| Crystal | Space group | Method | Result |
|---|---|---|---|
| cobalt gold fluoride (CoAu$_{2}$F$_{8}$) | C2/m, monoclinic | r²SCAN+U+rVV10 | magnetisation 0.31 T; spin polarisation at Fermi level -3 % |
| Ni$_{2}$Mn$_{3}$Ti(PO$_{4}$)$_{6}$ | P1, triclinic | r²SCAN+U | magnetisation 0.19 T |
| intermetallic Ba$_{9}$Ga$_{4}$ | I4/m, tetragonal | r²SCAN | magnetisation 0.010 T; spin polarisation at Fermi level -22 % |
| barium silver oxide (Ba$_{4}$AgO) | Cmcm, orthorhombic | r²SCAN | magnetisation 0.021 T; spin polarisation at Fermi level -2 % |
| lithium yttrium neptunium telluride (Li$_{4}$Y$_{3}$NpTe$_{8}$) | R$\bar{3}$m, rhombohedral | r²SCAN+rVV10 | magnetisation 0.10 T |
| intermetallic FePd$_{6}$Ag$_{3}$ | P2$_{1}$/m, monoclinic | r²SCAN | magnetisation 0.35 T; spin polarisation at Fermi level -38 % |
| intermetallic FePtAl | Cmcm, orthorhombic | r²SCAN | magnetisation 0.82 T; spin polarisation at Fermi level -40 % |
| Sc8Rh | I4/mmm | r²SCAN | magnetisation 0.027 T; spin polarisation at Fermi level 0.0 % |
| AcFePH | P4/nmm, tetragonal | r²SCAN | magnetisation 0.49 T; spin polarisation at Fermi level -38 % |
| intermetallic NbPd$_{2}$Cu | I4/mmm, tetragonal | r²SCAN | magnetisation 0.032 T; spin polarisation at Fermi level 23 % |
| intermetallic Sc$_{8}$IrAu$_{2}$ | C2/m, monoclinic | r²SCAN | magnetisation 0.047 T; spin polarisation at Fermi level 66 % |
| Ba$_{2}$Bi$_{2}$CuMgF$_{14}$ | C2/c, monoclinic | r²SCAN | magnetisation 0.038 T |